Simulation summary

With DFT-r2SCAN, we obtain for substitutional Ni at the Ru site of the Σ5 (210)[001] symmetric tilt grain boundary in CsCl-type RuAl (most stable site, one solute atom per 1.19 nm²) a shortest Ni-Al distance from the solute of 2.43 Å, a shortest Ni-Ru distance from the solute of 2.77 Å, a Bader charge of solute Ni of -1.34 e and a Voronoi volume of the Ni solute of 12.9 Å³.